First-principles data

With r2SCAN, we obtain for ordered SiTe1.5S0.5 (space group #5) a longitudinal speed of sound in a polycrystal of 3.007 km/s, a transverse speed of sound in a polycrystal of 1.804 km/s and an elastic Debye temperature of 187.9 K. Calculations on Cu4Ge2SeSTe4 (space group #8) with PBEsol yield a longitudinal speed of sound in a polycrystal of 3.986 km/s, a transverse speed of sound in a polycrystal of 1.992 km/s and an elastic Debye temperature of 231.3 K. Calculations on D03 Mg3Y with r2SCAN yield a longitudinal speed of sound in a polycrystal of 5.470 km/s, a transverse speed of sound in a polycrystal of 3.277 km/s and an elastic Debye temperature of 372.5 K. Calculations on PtGaGe (space group #216) with PET-OMAD-S (machine-learned potential) yield a longitudinal speed of sound in a polycrystal of 3.642 km/s, a transverse speed of sound in a polycrystal of 1.287 km/s and an elastic Debye temperature of 167.6 K. Calculations on SnGe3RuP4 (space group P1) with PBEsol yield a longitudinal speed of sound in a polycrystal of 5.966 km/s, a transverse speed of sound in a polycrystal of 3.510 km/s and an elastic Debye temperature of 435.8 K. Calculations on Fe2PtPd (space group #123) with PBEsol yield a longitudinal speed of sound in a polycrystal of 5.186 km/s, a transverse speed of sound in a polycrystal of 2.771 km/s and an elastic Debye temperature of 388.9 K. With PBEsol, we obtain for NiPd2Pt3Sb6 (space group #148) a longitudinal speed of sound in a polycrystal of 4.016 km/s, a transverse speed of sound in a polycrystal of 1.790 km/s and an elastic Debye temperature of 222.0 K. Calculations on inverse Heusler Fe2CoGe with PET-OMat-S (machine-learned potential) yield a longitudinal speed of sound in a polycrystal of 6.003 km/s, a transverse speed of sound in a polycrystal of 3.122 km/s and an elastic Debye temperature of 458.6 K. Calculations on InGaAlBSb4 (space group #16) with PBEsol yield a longitudinal speed of sound in a polycrystal of 4.251 km/s, a transverse speed of sound in a polycrystal of 2.376 km/s and an elastic Debye temperature of 262.2 K. Calculations on TiVC2 (space group #123) with PBEsol yield a longitudinal speed of sound in a polycrystal of 10.23 km/s, a transverse speed of sound in a polycrystal of 6.183 km/s and an elastic Debye temperature of 968.2 K. Calculations on ZrNbVW (space group F-43m) with MACE-MPA-0 (machine-learned potential) yield a longitudinal speed of sound in a polycrystal of 4.275 km/s, a transverse speed of sound in a polycrystal of 1.277 km/s and an elastic Debye temperature of 167.3 K. With PET-MAD-S 1.6+D3(BJ) (machine-learned potential), we obtain for MgNbOsGa (space group #216) a longitudinal speed of sound in a polycrystal of 5.473 km/s, a transverse speed of sound in a polycrystal of 2.864 km/s and an elastic Debye temperature of 384.8 K. With PBEsol, we obtain for Ta2NbN3 (space group P-62c) a longitudinal speed of sound in a polycrystal of 6.855 km/s, a transverse speed of sound in a polycrystal of 3.958 km/s and an elastic Debye temperature of 584.2 K. With PBEsol, we obtain for Pt10PdAu (space group C2/m) a longitudinal speed of sound in a polycrystal of 4.163 km/s, a transverse speed of sound in a polycrystal of 1.776 km/s and an elastic Debye temperature of 241.6 K. Calculations on NbAlCo4 (space group F-43m) with r2SCAN (remark: doubtful) yield a longitudinal speed of sound in a polycrystal of 5.286 km/s, a transverse speed of sound in a polycrystal of 1.741 km/s and an elastic Debye temperature of 254.3 K. With PBEsol, we obtain for NiCuAg3 (space group #8) a longitudinal speed of sound in a polycrystal of 4.289 km/s, a transverse speed of sound in a polycrystal of 1.843 km/s and an elastic Debye temperature of 255.2 K. With PBEsol, we obtain for Mo6AlGe (space group #200) a longitudinal speed of sound in a polycrystal of 6.696 km/s, a transverse speed of sound in a polycrystal of 3.728 km/s and an elastic Debye temperature of 503.1 K. Calculations on Au2Ag8InSn (space group #8) with PBEsol yield a longitudinal speed of sound in a polycrystal of 3.600 km/s, a transverse speed of sound in a polycrystal of 1.584 km/s and an elastic Debye temperature of 204.6 K. With PBEsol, we obtain for K3NaCu2As2 (space group #6) a longitudinal speed of sound in a polycrystal of 3.367 km/s, a transverse speed of sound in a polycrystal of 1.814 km/s and an elastic Debye temperature of 204.7 K. With MACE-MPA-0 (machine-learned potential), we obtain for HfPt7 (space group Fm-3m) a longitudinal speed of sound in a polycrystal of 4.100 km/s, a transverse speed of sound in a polycrystal of 1.870 km/s and an elastic Debye temperature of 248.3 K. With HSE06, we obtain for Ni4Al3Ge (space group #229) a longitudinal speed of sound in a polycrystal of 6.327 km/s, a transverse speed of sound in a polycrystal of 3.280 km/s and an elastic Debye temperature of 480.2 K. With PBEsol, we obtain for Ca2Co4Si2GeSb (space group #38) a longitudinal speed of sound in a polycrystal of 5.760 km/s, a transverse speed of sound in a polycrystal of 3.333 km/s and an elastic Debye temperature of 438.4 K. Calculations on Ru2PdAl3 (space group #65) with PBEsol yield a longitudinal speed of sound in a polycrystal of 6.708 km/s, a transverse speed of sound in a polycrystal of 3.831 km/s and an elastic Debye temperature of 534.3 K. With LDA, we obtain for In2GaAl2Sb5 (space group Imm2) a longitudinal speed of sound in a polycrystal of 4.127 km/s, a transverse speed of sound in a polycrystal of 2.319 km/s and an elastic Debye temperature of 246.5 K.